## TmAgTe2 in P3m1
HSE06 hybrid DFT results
remark: 4f levels left out
calculated band gap Eg: 1.72 eV

## K3TaNb2B6O18 in Pc
DD-r²SCANH with spin-orbit coupling results
calculated band gap Eg: 6.80 eV

## Ga5As3S3 in Pmm2
r²SCANh results
calculated band gap Eg: 1.83 eV

## barium hexafluorogermanate (BaGeF6) in R-3m
HSE06 hybrid DFT results
calculated band gap Eg: 8.58 eV